Simulation summary

1. tetragonal Ni2CuIn6 (space group I4/mmm): r²SCAN modulus of rigidity (G) 39 GPa, Young's modulus E 102 GPa
2. rhombohedral ZnMo6S14Cl10 (space group R3m): r²SCAN+D4 modulus of rigidity (G) 8 GPa, Young's modulus E 21 GPa
3. triclinic CrRuRh2InAs12 (space group P-1): r²SCAN modulus of rigidity (G) 74 GPa, Young's modulus E 184 GPa
4. orthorhombic TaNbO5 (space group Pnma): r²SCAN modulus of rigidity (G) 42 GPa, Young's modulus E 112 GPa
5. monoclinic NaSr6O6(O2) (space group P21/m): PBEsol modulus of rigidity (G) 42 GPa, Young's modulus E 106 GPa
6. Ca3GaAs3 (space group Pnma): r²SCAN modulus of rigidity (G) 32 GPa, Young's modulus E 80 GPa
7. Pb2BeSi2O7 (space group C2/c): r²SCAN modulus of rigidity (G) 47 GPa, Young's modulus E 119 GPa
8. monoclinic Ba3SrZrW3O6N6 (space group Cc): r²SCAN+rVV10 modulus of rigidity (G) 64 GPa, Young's modulus E 165 GPa
9. orthorhombic MoIr2 (space group Pnma): r²SCAN modulus of rigidity (G) 200 GPa, Young's modulus E 503 GPa
10. tetragonal CuAlBPN4 (space group I-4): r²SCAN+rVV10 modulus of rigidity (G) 162 GPa, Young's modulus E 406 GPa
11. trigonal CsNb9C6Se6 (space group P-31m): r²SCAN modulus of rigidity (G) 37 GPa, Young's modulus E 94 GPa
12. Mg3In2Cl8 (space group R-3m): r²SCAN+rVV10 modulus of rigidity (G) 9 GPa, Young's modulus E 22 GPa